Formula, Space group, Theory, Result
AgCaTeF, P4/nmm, an optimally tuned hybrid with spin-orbit coupling, calculated band gap 2.37 eV
Ti₃O₅ (trititanium pentoxide), C2/m, r2SCAN+U, shear modulus 85 GPa; Young's modulus 218 GPa
YCa₃B₈O₁₅N, P6₃, DFT-r2SCAN, density 3.64 g/cm³; energy above competing phases 120 meV/atom; cohesive energy 6.61 eV/atom
CuB3S4, C2/m, DFT-r2SCAN, shear modulus 61 GPa; Young's modulus 148 GPa